Calculated properties

When a 2D sheet of O1-CoO2 (P-3m1) (5 layers) is calculated with LDA (VWN), the DOS within ~0.2 eV of EF is 0.846 states/eV per atom, the spin polarization near the Fermi level is -57.38 % and the max. atomic spin moment ms is 0.713 μB. When iridium platinum germanide (IrPtGe2) (Pmn21) is calculated with PBEsol, the formation energy from the elements is -0.5 eV per atom. When Cd2PCl (P3m1) is calculated with PET-MAD-S 1.6+D3(BJ) (machine-learned potential), the formation energy from the elements is -0.5 eV per atom. When Cd4S2TeSe (Pm) is calculated with HSE06, the calculated band gap is 1.1 eV. Experiment gives bulk CdS (greenockite, P63mc) a band gap of 2.4 eV. We ran PBE on the (11-20) surface of greenockite (CdS) (6.3 Å film) and found that its calculated band gap is 2.0 eV. When the Mg_Si[0] defect in calcium magnesium silicide (CaMgSi) (Pnma) (24-atom cell, from the pure elements) is calculated with r2SCAN (remark: doubtful: it includes the strain energy of another functional's geometry), the formation energy E_f is 2.7 eV. When As substituting for N (site 2 of 3) in HfTiNbN3 (C2) (1 in 15) is calculated with r2SCAN, the substitution energy is 4.9 eV. When the Ag-Al compound AgAl3 (C2/m) is calculated with vdW-DF-cx, the DOS within ~0.2 eV of EF is 0.365 states/eV per atom.